DFT results

Calculations on the gas-phase dissociation Si(CH2Ph)(OMe)3⁺ → Si(CH2Ph)(OMe)2⁺ + OCH3 with ωB97M-V//ωB97X-D3(BJ) (remark: not checked against measurements) yield a fragmentation energy at 0 K of 2.98 eV.

With PBEsol + Landauer transport, we obtain for the fcc Cu(111) / Ti-terminated C49 TiSi2(010) junction (stacking listed from the bottom, 16:7 coincidence supercell, up to 0.5% strain, close-packed rows aligned) (remark: the same calculation in r2SCAN missed its lab check on sharp joins of pure metals; an idealized interface) a RA of 9.14 fΩ m², an average reflection probability R for electrons incident from the lower Cu side of 92.4 %, a ⟨R⟩ from the top TiSi2 side of 63.0 % and an area-normalized Landauer conductance of 0.08496 ×10¹⁵ S/m².

With BEEF-vdW + harmonic transition-state theory on rescaled rev-vdW-DF2 geometries and vibrations, we obtain for carbon in-diffusion at Ru(0001) (C coverage 1.7 atoms/nm², from the most stable surface site to the most stable subsurface site up to 2.15 Å deep) a decimal logarithm of the rate constant k in reciprocal seconds at 200 °C of -3.5, a decimal logarithm of the rate constant k in reciprocal seconds at 300 °C of -0.6 and a decimal logarithm of the rate constant k in reciprocal seconds at 400 °C of 1.4.

With PBEsol on r2SCAN+rVV10 geometries, we obtain for a shorted capacitor of polar (Pca21) Hf0.5Zr0.5O2 (001) between Ti-ended TiN(111) electrodes (8 cation planes thick, ordered alloy, rock-salt TiN strained to fit the film, abrupt single-domain model, polarization counted from cubic fluorite, with 1/2 F added for each outermost cation at its top interface, polarized toward the top interface) (remark: the same calculation in HSE06 missed its lab check; sensitive to spin) an electron Schottky barrier height with polarization pointing away from the interface of 0.77 eV, a Schottky barrier for electrons ΦBn (P toward the contact) of 0.64 eV, a hole Schottky barrier height with polarization pointing away from the interface of 3.28 eV and a hole Schottky barrier height with polarization pointing toward the interface of 3.41 eV.

With CCSD(T)//ωB97X-D3(BJ), we obtain for the gas-phase ion-pair formation e⁻ + Me2NNH2 → CH3NNH2⁺ + CH3⁻ + e⁻ (parent molecule: 1,1-dimethylhydrazine) (remark: not checked against measurements) a thermochemical threshold at 0 K of 9.64 eV.

Calculations on dichlorobis(cyclopentadienyl)hafnium adsorbed on silicon (100) surface, 2×1 dimer reconstruction, with one hydrogen atom on each dimer atom (1.18 nm² slab cell, gas phase at 10 Pa) with transition-state theory on ωB97M-V//r2SCAN+rVV10 (remark: not checked against measurements) yield a log₁₀ of the equilibrium fractional surface coverage of the undissociated molecule at 250 °C, reactions excluded of -7.4.

With LDA on r2SCAN+rVV10 geometries, we obtain for a shorted capacitor of polar (Pca21) ZrO2 (111) between N-ended MoN(0001) electrodes (6 cation planes thick, NiAs-type MoN strained to fit the film, abrupt single-domain model, polarization counted from cubic fluorite) (remark: the same calculation in r2SCAN+rVV10 missed its lab check; an electrode reconstructed; includes any change in the interface's bonding) a ΔΦB for electrons (P away from electrode − P toward electrode) of 0.24 eV.

With r2SCAN+rVV10 on rescaled rev-vdW-DF2 geometries, we obtain for inward diffusion of O at the Al-terminated γ-TiAl(110) surface (indices of the four-atom cell, 1.5 O atoms/nm², from its most stable site up to 2.15 Å deep to that 2.15 to 5 Å deep) (remark: not checked against measurements; the slab may have a lower magnetic state) an overall electronic energy barrier (w/o ZPVE) of 1.52 eV.